Formula; Case; Theory; Remark; Result
AlH(CH3)2* → Al(CH3)2* + H* on Al-terminated Al3Ta(110) with 17.2 Al/nm² preadsorbed; periodic surface cell of 1.4 square nanometres; optB88-vdW//rev-vdW-DF2; this method puts whole depositions too far uphill; ΔrE for separately adsorbed species 0.16 eV
dissociation of adsorbed Ni(CH2CHCH2)(CH2CHCH) into adsorbed Ni(CH2CHCH2) and CH2CHCH on the Al-terminated NiAl(100) surface; -; RPBE//rev-vdW-DF2; this method puts whole depositions too far uphill; ΔrE for separately adsorbed species -0.49 eV
GeSe (amorphous); reaction Ge-Se + H2 → Ge-H + H-Se of one molecule with one Ge-Se bond, one site chosen for a low TS energy: bond length 2.53 Å, Ge under attack bound to 2 Se and 1 Ge, departing Se bound to 2 Ge, ∠Ge–Se–Ge = 99°; r2SCAN+rVV10; "this method missed its lab check on reaction energies; a learned potential made the glass"; energy change on reaction, starting from the free gas and the gas-free glass (negative when favoured) 0.72 eV
amorphous Ga2O3; reaction Ga-O + H2 → Ga-H + H-O of one molecule with one Ga-O bond, at one 1.78 Å bond picked for a low transition state and for a low product, with the attacked Ga bonded to 4 O, and the leaving O to 2 Ga at an angle of 140° to the bond; rev-vdW-DF2 on r2SCAN+rVV10 geometries; "the same calculation in r2SCAN+rVV10 missed its lab check on reaction energies; a learned potential made the glass; other bonds change too; the search is unsure in glasses with a metal; reducing the cations instead may be far more favourable; the attacked bond doesn't fully break"; energy change on reaction, starting from the free gas and the gas-free glass (negative when favoured) -0.52 eV
H loss from adsorbed AlH(CH3)2 to give Al(CH3)2* and H* on the Al/Rh termination of RhAl(110) after preadsorption of 7.9 CH3/nm²; periodic surface cell of 1.01 square nanometres; RPBE//rev-vdW-DF2; this method puts whole depositions too far uphill; ΔrE for separately adsorbed species 0.64 eV
reaction Ta(NH3)Cp(CO)3* → TaCp(CO)3* + NH3* on N-terminated ε-TaN(10-11); -; optB88-vdW//rev-vdW-DF2; this method puts whole depositions too far uphill; ΔrE for separately adsorbed species -1.66 eV
Si(CH3)(CHCH2)* → SiCH3* + CH2CH* on the Al/Cu-terminated η2-CuAl(001) surface, indexed with b < c < a; -; r2SCAN+rVV10//rev-vdW-DF2; not checked against measurements; ΔrE for separately adsorbed species 0.40 eV
densified a-SiO2; reaction Si-O + NH3 → Si-NH2 + H-O of one molecule with one Si-O bond, single 1.65 Å bond picked for low TS energy, attacked Si 4-fold coordinated by O, leaving O 2-fold coordinated by Si, bond angle at that O 123°; r2SCAN+rVV10; "this method missed its lab check on reaction energies; the glass is a bond-switching model"; energy change on reaction, starting from the free gas and the gas-free glass (negative when favoured) -0.23 eV
otherwise H-terminated 4H-SiC(11-20); "reaction CH3* + H* → CH2* + H2(g) (elimination from an adsorbed fragment; the group's H leaves with the other site's H) at two bonded surface atoms (Si-CH3 and C-H), computational cell spanning 1.07 nm^2"; rev-vdW-DF2//r2SCAN+rVV10; "not checked against measurements; the path's product lies well above the lowest"; "ΔE_rxn (to separated products) 4.18 eV; energy change to the adsorbed products, before desorption 4.12 eV; gaseous product desorption energy 0.06 eV"
reaction Rh(hfac)(CO)2* → Rh(CO)2* + hfac* on Rh(111) precovered with 2.5 I per nm²; 1.57 nm² cell, hfac: hexafluoroacetylacetonate; RPBE//rev-vdW-DF2; "this method puts whole depositions too far uphill; a ligand is bound by another atom than usual"; ΔrE for separately adsorbed species -0.18 eV
H-covered Si(110) surface, apart from the reacting sites; reaction Br* + H* → HBr(g) (recombinative desorption) at two top atoms that face each other across a trough (Si-Br and Si-H), 1.25 nm² simulation cell; r2SCAN+rVV10; not checked against measurements; "reaction energy ΔEr to the isolated products 3.17 eV; ΔEr to the adsorbed product state, prior to desorption 2.86 eV; product desorption energy 0.31 eV"
surface step SiBr2N(CH3)2* → N(CH3)2* + SiBr2* on molybdenum/silicon-terminated tetragonal MoSi2(110); -; optB88-vdW//rev-vdW-DF2; not checked against measurements; ΔrE for separately adsorbed species -0.14 eV
organosilicate glass (SiCOH) with 25% of its bridges as Si-CH2-Si (Si32C16O48H32 model); reaction Si-O + H2S → Si-SH + H-O of one molecule with one Si-O bond, scissile bond of 1.62 Å chosen to give a low-energy product, attacked Si center 4-fold coordinated by O, departing O 2-fold by Si with a bond angle of 131°; rev-vdW-DF2 on r2SCAN+rVV10 geometries; "the same calculation in r2SCAN+rVV10 missed its lab check on reaction energies; the glass is a bond-switching model"; energy change on reaction, starting from the free gas and the gas-free glass (negative when favoured) 0.28 eV
H2O* → OH* + H* on Mo(110) precovered with 1.7 C6H6/nm²; periodic surface cell of 1.75 square nanometres; rev-vdW-DF2; not checked against measurements; ΔrE for separately adsorbed species -1.38 eV
hydroxylated α-Al2O3(0001), with 15.3 bridging OH per nm²; "reaction O-H* + (O)2InMe* → (O)3In* + CH4 (later ligand exchange; following O-H* + InMe3 → O-InMe2* + CH4 and then O-H* + O-InMe2* → (O)2InMe* + CH4; the grafted In is bonded to two O and one OH of the surface), 1.37 nm² cell"; rev-vdW-DF2//r2SCAN+rVV10; not checked against measurements; "ΔE_rxn (to separated products) 1.35 eV; energy change to the adsorbed products, before desorption 1.14 eV; gaseous product desorption energy 0.21 eV"
InGaZnO4 (amorphous); reaction In-O + HCl → In-Cl + H-O of one molecule with one In-O bond, selected In–O bond, r = 2.09 Å, low TS and product energy, In (attacked) bound to 5 O, O (leaving) bound to 1 Zn and 2 In at 93° and 132° to the bond; PBE0-D3(BJ) on r2SCAN+rVV10 geometries; "the same calculation in r2SCAN+rVV10 missed its lab check on reaction energies; a learned potential made the glass; other bonds change too; the search is unsure in glasses with a metal; the molecule falls apart with no barrier; includes a lasting rearrangement of the glass"; energy change on reaction, starting from the free gas and the gas-free glass (negative when favoured) -0.67 eV
otherwise clean Ge(001)-2×1; "reaction SH* → S* + H* (decomposition of an adsorbed fragment; the group's H moves to a surface Ge atom that is bonded to its site, and its S atom bonds to a surface Ge atom that is two bonds from its site) at neighbouring atoms of two dimers in one row (Ge-SH and Ge-H), 2.56 nm² cell"; HSE06-D3(BJ)//r2SCAN+rVV10; not checked against measurements; reaction energy to the product, at the best site found 0.00 eV
bare Ta(110) facet; "reaction Ti(NMe2)3* → Ti(NMe2)2* + NMe2* (further dissociation; following Ti(NMe2)4 → Ti(NMe2)3* + NMe2*; the grafted Ti is bonded to three Ta of the surface), 1.23 nm² simulation cell"; RPBE//r2SCAN+rVV10; "not checked against measurements; a structure isn't fully relaxed; the starting surface has a lower form"; energy of the products relative to the reactants 0.67 eV
reaction SiCl4* → SiCl3* + Cl* on Si-terminated NiSi2(111) precovered with 5.2 Cl per nm²; periodic surface cell of 1.15 square nanometres; optB88-vdW//rev-vdW-DF2; not checked against measurements; ΔrE for separately adsorbed species -0.20 eV
hydroxylated bixbyite In2O3(111) (3.4 bridging OH nm⁻²); "reaction O-InMe2* + OH → O-InMe(OH)* + Me (ligand's substitution by a radical; following O-H* + InMe3 → O-InMe2* + CH4; the grafted In is bonded to one O and one OH of the surface), 1.78 nm² simulation cell"; RPBE//r2SCAN+rVV10; not checked against measurements; "reaction energy at the most stable site found, from separated reactants to separated products -1.53 eV; product-complex energy relative to the separated reactants (products adsorbed, not yet desorbed) -1.17 eV"
AlH(CH3)2* + CuCl* → AlH(CH3)2Cl* + Cu* step on the (101) facet of θ-phase CuAl2 with Al/Cu termination; -; r2SCAN+rVV10//rev-vdW-DF2; "this method puts whole depositions too far uphill; a bond is so stretched that an adsorbate may be little more than its pieces"; ΔrE for separately adsorbed species -0.25 eV
the reaction CH3OH* → CH3* + OH* on Ir(211) precovered with 1.6 acac per nm²; 1.82 nm² cell, acac: acetylacetonate; optB88-vdW//rev-vdW-DF2; "not checked against measurements; the layer has a lower arrangement that the search missed; the search may have missed a lower arrangement of the layer"; ΔrE for separately adsorbed species -0.79 eV
the reaction H2O* → OH* + H* on Ru(0001) precovered with 1.3 hfac per nm²; 1.59 nm² cell, hfac: hexafluoroacetylacetonate; RPBE//rev-vdW-DF2; not checked against measurements; ΔrE for separately adsorbed species 0.01 eV
amorphous Si3N4 with 4.3 F and 4.3 NH per nm²; etch step F2(g) → F (on a further H) + F (on a further N), with the surface's N-H parted, which frees HF (the first reaction of F2 near the Si-N back bond of (*N)3SiF), near the site: one N that starts bonded to Si at 1.74, Si at 1.77 and Si at 1.79 Å, 1.16 nm² cell; RPBE//r2SCAN+rVV10; "not checked against measurements; its edge-sharing tetrahedra may be unusually reactive; one patch of a glass that a learned potential made; one site of one small amorphous model; the surface is metastable, as it has a lower form"; E(product) − E(separated reactants) -1.42 eV
the reaction cyclo[C(CH3)(SiH3)CHCHCHCH]* → cyclo[C(CH3)(SiH2)CHCHCHCH]* + H* on Si-terminated HfSi(210) (axes b < c < a); -; r2SCAN+rVV10//rev-vdW-DF2; not checked against measurements; ΔrE for separately adsorbed species 0.14 eV
NiSi(010) surface step CH3CHCH2N(CH3)CH3(ad) → CH3N(CH3)CH2CHCH2(ad) + H(ad) (Ni/Si-terminated, cell edges b < a < c); -; optB88-vdW//rev-vdW-DF2; not checked against measurements; ΔrE for separately adsorbed species -0.33 eV
diamond(001)-2×1 with the rest of the surface covered by H; "reaction SiH2(g) → SiH2* (addition to dangling bonds; the Si atom bridges the two sites) at the two atoms of one dimer (bare C and bare C), 1.01 nm² simulation cell"; rev-vdW-DF2//r2SCAN+rVV10; "not checked against measurements; a structure isn't fully relaxed"; energy of the product relative to the separated reactants -3.81 eV
TiO2 (amorphous); reaction Ti-O + HCl → Ti-Cl + H-O of one molecule with one Ti-O bond, single site chosen for a low-energy TS and product: bond length 2.08 Å, Ti under attack bound to 5 O, departing O bound to 2 Ti with a bond angle of 143°; r2SCAN+rVV10; "this method missed its lab check on reaction energies; a learned potential made the glass; other bonds change too; the search is unsure in glasses with a metal; the molecule falls apart with no barrier; the attacked bond doesn't fully break"; energy change on reaction, starting from the free gas and the gas-free glass (negative when favoured) -0.59 eV
reaction SiH3CH3* → CH3* + SiH3* on Si-terminated CoSi2(111) precovered with 1.3 iPr-amd per nm²; 1.49 nm² cell, iPr-amd: N,N'-diisopropylacetamidinate; optB88-vdW//rev-vdW-DF2; not checked against measurements; ΔrE for separately adsorbed species -0.34 eV
reaction Hf(NH2)Cp2* + H* → Hf(NH2)(Cp)* + CpH* on Hf/N-terminated HfN(100); -; r2SCAN+rVV10//rev-vdW-DF2; this method puts whole depositions too far uphill; ΔrE for separately adsorbed species 0.14 eV
reaction Ti(N(CH3)2)Cl2* → TiCl2* + N(CH3)2* on Si-terminated C49-TiSi2(021) (axes a < c < b); -; optB88-vdW//rev-vdW-DF2; this method puts whole depositions too far uphill; ΔrE for separately adsorbed species -0.35 eV
reaction SiF4* → SiF3* + F* on Si-terminated PtSi(011) (axes b < a < c) precovered with 10.1 Si per nm²; periodic surface cell of 1.58 square nanometres; RPBE//rev-vdW-DF2; not checked against measurements; ΔrE for separately adsorbed species -0.64 eV